DFT results

At the rev-vdW-DF2 level, the band of the scissor of GeH2 bonded to Ge (mixed with the scissor of GeH2 bonded to two Ge; one mode per cell) at the reacting site after the step Ge2H6(g) → Ge2H5* + H* (at neighbouring atoms of two dimers in one row (bare Si and bare Ge)) on clean Si(001)-2×1 (2.4 nm² cell) (remark: not checked against measurements; the product may have lower forms) shows an absolute IR intensity A per cell (E-field perpendicular to the surface) of 0.0 km/mol.
At the PBEsol level, the band of the antisymmetric C-H stretch of CH3 bonded to Si (5 modes per cell) at the reacting site after the step O-H* + HfCl4 → O-HfCl3* + HCl on (101)-oriented α-cristobalite SiO₂ with 2.4 O–TMS and 2.4 OH surface groups per 100 Å² (slab model with a cell area of 1.6 nm²) (remark: not checked against measurements; one of several forms of this termination; the product may have lower forms; rough, from few k-points) shows an IR intensity per cell summed over both in-plane directions of 22 km/mol.
According to PBEsol, the band of the rock of NH2 bonded to Si (the higher in wavenumber of 2 such; 2 modes per cell) at the reacting site after the step N-H* + HfCl4 → N-HfCl3* + HCl on β-Si3N4(10-10) with 4.5 NH2 and 4.5 NH per nm² (1.3 nm² cell) (remark: not checked against measurements; the product may have lower forms; rough, from few k-points) has an IR intensity per cell summed over both in-plane directions of 430 km/mol.
According to PBEsol, the band of the symmetric C-H stretch of CH2 bonded to C and Zn (one mode per cell) at the reacting site after the step O-SiMe3* + ZnEt2 → O-ZnEt* + SiMe3Et (earlier: SiMe3(NMe2) binds at O-H and loses NMe2 as HNMe2) on hydroxylated α-Al₂O₃(0001) surface with 15.3 bridging OH groups per nm² (slab model with a cell area of 1.4 nm²) (remark: not checked against measurements; another conformer than in r2SCAN+rVV10; the product may have lower forms) has an absolute IR intensity A per cell (E-field perpendicular to the surface) of 5.5 km/mol.
According to rev-vdW-DF2, the band of the O-H stretch of hydrogen-bonded OH bonded to Ga and In (one mode per cell) at the reacting site after the step O-H* + HfCl4 → O-HfCl3* + HCl on amorphous InGaZnO4 with 6.9 OH per nm² (1.2 nm² cell) (remark: not checked against measurements; one small patch, and a learned potential made the glass; the product may have lower forms) has an absolute IR intensity A per cell (E-field perpendicular to the surface) of 15 km/mol.
According to PBEsol, the band of the C-H stretch of CH3 bonded to N (the 3rd highest in wavenumber of 3 such; one mode per cell) at the reacting site after the step SiMe3* → SiMe2* + Me* (earlier: SiMe3(NMe2) dissociates at its bond to NMe2) on bare Ru(0001) (1.0 nm² cell) (remark: not checked against measurements; the product may have lower forms) has an absolute IR intensity A per cell (E-field perpendicular to the surface) of 3.6 km/mol.
At the r²SCAN+rVV10 level, the band of the Hf-F stretch of F bonded to three Hf (mixed with the skeletal bend at Hf bonded to four F and three O; skeletal bend at Hf bonded to five F and three O; 3 modes per cell) on fluorinated monoclinic HfO2(-111), with 18.3 F per nm² (slab model with a cell area of 1.3 nm²) (remark: not checked against measurements; less sure, as it couples to atoms that were held) shows an absolute IR intensity A per cell (E-field perpendicular to the surface) of 0.0 km/mol.